Calculated properties

(103)-oriented TaRu$_2$ surface (Pnma)
functional: r2SCAN+rVV10
γ$_{surf}$: 3.41 J/m2

(131)-oriented Sr$_2$Au$_3$As surface (Fmmm)
functional: r²SCAN
γ$_{surf}$: 0.76 J/m2

PHS2 (Pna21), (100) surface
functional: r²SCAN
γ$_{surf}$: 0.04 J/m2

(111)-oriented Rb$_2$NdP$_5$O$_{15}$ surface (Cc)
functional: r²SCAN
γ$_{surf}$: 0.71 J/m2

(130)-oriented Ti$_4$SiC$_2$ surface (Cmcm)
functional: r²SCAN
γ$_{surf}$: 1.96 J/m2

CaAg2Si2 (I4/mmm), (101) surface
functional: r²SCAN
γ$_{surf}$: 1.06 J/m2

(01-12)-oriented NaIn$_5$S$_8$ surface (R-3m)
functional: r2SCAN+rVV10
γ$_{surf}$: 0.53 J/m2

(100)-oriented Gd$_3$InN surface (Pm-3m)
functional: r²SCAN
γ$_{surf}$: 1.13 J/m2